EV93 predicts that V_Al^× (site 1 of 6) in Al3W (#12) (32-atom cell) has a DOS within ~0.4 eV of EF of 0.356 states/eV per atom.
mBEEF predicts that Pt5Se7Te3 (#8) (remark: doubtful: it includes the strain energy of another functional's geometry) has a ΔHf of -0.38 eV atom⁻¹.
optB88-vdW predicts that a (10-10)-cut slab of Al3Ni2CoZr3 (about 12 Å thick (on the ordered crystal's own axes)) has a DOS within ~0.2 eV of EF of 0.816 states/eV per atom.
LDA+U gives GaMnLa3S7 (#173) (remark: not the ground state) a theoretical widest band gap in the vicinity of the Fermi level of 1.746 eV and a theoretical E_LUMO − E_HOMO of 1.746 eV.